HSE06 on r2SCAN geometries run on amorphous oxide with a metal composition of In:Ga:Zn = 1:1:4, O atom (bonded to 1 In and 3 Zn at 1.98 to 2.27 Å), defect-free, melt-quenched sample 4 (remark: such values missed their lab check; a learned potential made the glass; the sign means little, as η is near 1) finished: oxygen-17 quadrupolar coupling C_Q = -2.11 MHz
transition-state theory on r2SCAN+rVV10 run on pristine Cu(111), tetrakis(dimethylamido)hafnium adsorbed on a full inhibitor layer of CF3COOH (bound by CF3COOH → C2O2F3* + ½ H2; 6.1 per nm²), 1.48 nm² slab cell, gas phase at 10 Pa (remark: not checked against measurements; the adsorbed precursor is ionized, so this holds only at about one per cell; with estimated vibrations) finished: log10 of the equilibrium fractional coverage by the intact molecule at 250 °C, ignoring reactions = -6.4
ωB97M-V//ωB97X-D3(BJ) run on gas-phase ion-pair formation e⁻ + Rh(thd)(CO) → Rh(CO)⁺ + thd⁻ + e⁻, thd: 2,2,6,6-tetramethyl-3,5-heptanedionato (remark: not checked against measurements) finished: 0 K thermochemical limit for the reaction = 8.29 eV
r2SCAN+rVV10 run on amorphous HfO2 with 6.7 OH per nm², inhibitor layer of benzenethiol (bound by PhSH + OH* → C6H5S* + H2O), 1.19 nm² cell, 0.8 molecules per nm² (remark: one patch of a glass that a learned potential made) finished: average length of the S–Hf bonds anchoring the molecules to the surface = 2.61 Å, mean qB of the largest adsorbed fragment of each molecule = -0.64 e, difference in cell dipole moment, inhibited minus uninhibited surface (positive if its positive end points outward) = -0.32 e Å
LDA run on polar orthorhombic Hf0.5Zr0.5O2 with Si substituting for 6.25% of the cations, no applied stress, one quasirandom Hf15Zr15Si2O64 supercell, single-domain homogeneous reversal, Pbcm-mediated, O crossing from one side of the cation planes to the other (remark: the same calculation in r2SCAN+rVV10 missed its lab check; real films switch at far lower fields) finished: intrinsic coercive field from max. dE/dP along the path, forward switching = 19.1 MV/cm, Ec,int from the path's maximum slope, backward direction = 19.4 MV/cm
r2SCAN on HSE06 geometries run on zinc(II) oxide (ZnO), As_Zn defect, charge +2, spin 1/2, about C3v symmetry, nucleus: Zn with 4 O at 1.96 to 2.03 Å, 5.13 Å from the atom with the most spin (remark: this charge is never the stable one) finished: zinc-67 nuclear quadrupole coupling constant (NQCC) = 10.3 MHz, integrated spin magnetization in the atom's Voronoi volume = 0.003 electrons
r2SCAN+rVV10 run on bare Ru(0001) surface, F atom (in F3S; bonded to S; F-S 1.69 Å) of reacted SF4 (split into F3S (on Ru) and F (on Ru)), adsorbed at an areal density of 0.99/nm² (remark: other products may be lower) finished: height above the topmost non-hydrogen atom of the adsorbate-free surface = 3.0 Å
transition-state theory on r2SCAN+rVV10 run on bare Rh(111), butanethiol adsorbed, 0.99 nm² cell, gas at 10 Pa (remark: r2SCAN+rVV10's magnetism here may be an artefact) finished: log10 of the equilibrium fractional coverage by the intact molecule at 250 °C, ignoring reactions = 0.0